Calculated properties

Task: estimate the r2SCAN+rVV10 result for Th2SnN2 (space group I4/mmm).
Answer: total magnetic moment per atom 0.04 Bohr magnetons per atom

Q: What does r2SCAN give for BaLa2MnN5 (space group I4/mcm)?
A: The total magnetic moment per atom is 0.01 Bohr magnetons per atom.

Q: What does r2SCAN give for CeCuS2 (space group P21/c) (remark: the magnetic order is undecided)?
A: The total magnetic moment per atom is 0.25 Bohr magnetons per atom.

Task: estimate the HSE06 result for ordered Hg0.5Cd1.5InAsS2 (space group Pm).
Answer: total magnetic moment per atom 0.00 Bohr magnetons per atom

Task: estimate the HSE06 result for Be5Si2N6 (space group Cm).
Answer: total magnetic moment per atom 0.00 Bohr magnetons per atom

Q: What does r2SCAN give for Ru2VO6 (space group P42/mnm)?
A: The total magnetic moment per atom is 0.02 Bohr magnetons per atom.

Q: What does r2SCAN+rVV10 give for mercury telluride (space group P42/mnm)?
A: The total magnetic moment per atom is 0.00 Bohr magnetons per atom.

Q: What does r2SCAN give for NaCdBS3 (space group Cc)?
A: The total magnetic moment per atom is 0.00 Bohr magnetons per atom.

Q: What does r2SCAN give for Ca4Ti2Ta3N9 (space group P2/m)?
A: The total magnetic moment per atom is 0.00 Bohr magnetons per atom.

Q: What does r2SCAN+rVV10 give for Hg2SnSe4 (space group P212121)?
A: The total magnetic moment per atom is 0.00 Bohr magnetons per atom.

Task: estimate the HSE06 result for Na2CaNb4O8 (space group P2/c).
Answer: total magnetic moment per atom 0.00 Bohr magnetons per atom

Q: What does r2SCAN give for RbGeF3 (space group Pna21)?
A: The total magnetic moment per atom is 0.00 Bohr magnetons per atom.

Q: What does HSE06+D3 give for CuSbTeSe (space group Pnma)?
A: The total magnetic moment per atom is 0.00 Bohr magnetons per atom.

Task: estimate the r2SCAN+rVV10 result for Ca2SnGeTe4 (space group Cmmm).
Answer: total magnetic moment per atom 0.00 Bohr magnetons per atom

Task: estimate the r2SCAN result for Nb4CN2 (space group P2/m).
Answer: total magnetic moment per atom 0.00 Bohr magnetons per atom

Task: estimate the HSE06 result for LaPaO4 (space group R-3m).
Answer: total magnetic moment per atom 0.00 Bohr magnetons per atom

Q: What does r2SCAN give for NbGeAs (space group P4/nmm)?
A: The total magnetic moment per atom is 0.00 Bohr magnetons per atom.

Task: estimate the r2SCAN result for Ti4NbCN4 (space group P63mc).
Answer: total magnetic moment per atom 0.00 Bohr magnetons per atom

Q: What does r2SCAN give for AlSi4C4N (space group R3m)?
A: The total magnetic moment per atom is 0.00 Bohr magnetons per atom.

Task: estimate the r2SCAN result for CdZnS2 (space group P-4m2).
Answer: total magnetic moment per atom 0.00 Bohr magnetons per atom

Q: What does r2SCAN give for LuAlTeO6 (space group P312)?
A: The total magnetic moment per atom is 0.00 Bohr magnetons per atom.

Task: estimate the r2SCAN+rVV10 result for AuGaTe2 (space group P42/mbc).
Answer: total magnetic moment per atom 0.00 Bohr magnetons per atom

Task: estimate the HSE06 result for Tl4ZnNb2O8 (space group C2/m).
Answer: total magnetic moment per atom 0.00 Bohr magnetons per atom

Task: estimate the r2SCAN result for La3IrO (space group Pnma).
Answer: total magnetic moment per atom 0.00 Bohr magnetons per atom

Q: What does r2SCAN+rVV10 give for BiInSe3 (space group R3m)?
A: The total magnetic moment per atom is 0.00 Bohr magnetons per atom.

Q: What does r2SCAN+rVV10 give for Li8InGa7Te16 (space group P1)?
A: The total magnetic moment per atom is 0.00 Bohr magnetons per atom.

Task: estimate the r2SCAN+rVV10 result for K3C4S (space group R-3m).
Answer: total magnetic moment per atom 0.00 Bohr magnetons per atom

Q: What does r2SCAN give for MgIr2Sn2 (space group Pmmn)?
A: The total magnetic moment per atom is 0.00 Bohr magnetons per atom.

Q: What does PBEsol give for Sc6C2O2N (space group C2/m)?
A: The total magnetic moment per atom is 0.00 Bohr magnetons per atom.

Task: estimate the r2SCAN result for SrGe3Si4 (space group P-3m1).
Answer: total magnetic moment per atom 0.00 Bohr magnetons per atom

Q: What does r2SCAN give for ordered HfGe0.5Si0.5Te (space group Pccm)?
A: The total magnetic moment per atom is 0.00 Bohr magnetons per atom.

Q: What does r2SCAN give for RbB4N4 (space group P-6m2)?
A: The total magnetic moment per atom is 0.00 Bohr magnetons per atom.